Simulation summary

r2SCAN+rVV10 run on CdAs [#139] finished: cell volume per atom = 28.8 Å^3/atom
DFT-r2SCAN run on Co2PdBe2 [#139] (remark: the magnetic order is undecided) finished: max. atomic moment = 1.73 μB, μ_0M_s = 0.70 T, Fermi-level spin polarization magnitude = 58 %, energy gain of the FM state over the most stable alternative spin configuration = 1 meV per magnetic atom
DFT-HSE06 run on Pb2PtI6 [#12] finished: theoretical smallest direct band-gap energy Eg,dir = 1.97 eV
DFT-r2SCAN run on Ta2ZnAl3 [#194] finished: mass per unit volume = 9.26 g/cm³, ΔE vs. competing phases = 27 meV per atom, cohesive energy = 5.01 eV/atom, total DOS at the Fermi energy = 0.30 per eV per atom
r2SCAN+rVV10 run on Rb2CuTaSe4 [#70] finished: magnetic moment = 0.00 μB per atom
r2SCAN+rVV10 run on TlAuSe [#194] finished: cell volume per atom = 25.7 Å^3/atom
DFT-r2SCAN run on Cs2ClF [#123] finished: formation energy = -2.48 eV/atom
HSEsol run on K2MgAs2 [P-421m] finished: cell volume per atom = 27.1 Å^3/atom
DFT-PBE run on KBaNbSe4 [#11] finished: cell volume per atom = 34.9 Å^3/atom
DFT-r2SCAN run on LiAg2InF6 [Fm-3m] finished: theoretical Eg = 2.49 eV
PBEsol, quasi-harmonic to first order run on Zr3Ir2Al [Fd-3m] finished: orientationally averaged linear TEC α at T = 300 K (GGA-PBEsol) = 8.2 ppm/°C, mean linear CTE (300–1000 K, PBEsol) = 8.7 ppm/°C, PBEsol Grüneisen parameter γ at 300 K = 1.97
DFT-r2SCAN run on Be3P2 [#122], NM calculation finished: mass per unit volume = 2.25 g/cm³, cohesive energy = 3.97 eV/atom; vs lab value: Be3P2 (cubic, anti-Mn2O3 type, Ia-3): density = 2.25 g/cm³ (298 K)